Simulation summary

Calculations on O2-adsorbed α-quartz SiO2 (0001) surface, 9.7 geminal silanol groups/nm² (intact molecule, surface coverage 0.70 nm^-2) with r2SCAN+rVV10 yield a shortest nonbonded distance from adsorbate O to surface Si of 3.39 Å and a largest change in O-O bond length on adsorption of 0.000 Å.